First-principles data

clean Ru(0001), surface Ru atom (bonded to 9 Ru, and to 2 C of the adsorbate; 0.1 Å above the adsorbate-free surface's top heavy atom) beside intact adsorbed hexafluorobutadiene, coverage 0.99 per nm² by RPBE ΔSCF on r2SCAN+rVV10 geometries (remark: its lab check passed, but had no case like this) -> Ru 3d5/2 core-level binding energy relative to E_F (calibrated against one experimental peak) 279.79 eV, Ru 3d5/2 BE shift from the substrate signal -0.20 eV